We ran optB88-vdW on TlAlSSe (space group R3m) (remark: without LO-TO splitting) and found that its highest optical phonon frequency at Γ is 353 cm⁻¹.